When Si-site Ti at an a-type TED in silicon carbide (SiC) (P63mc) (4H polytype, Burgers vector 1/3⟨11-20⟩, line along [0001], glide plane (1-100), lowest core structure found, one defect per 10.1 Å of line) is calculated with dielectric-dependent r2SCAN hybrid on r2SCAN geometries (remark: the same calculation in r2SCAN missed its lab check in Si; may not be converged with the cell's size; a better reconstructed core would probably bind less), the binding energy to the dislocation in charge state 0 (positive = attractive) is 2.56 eV.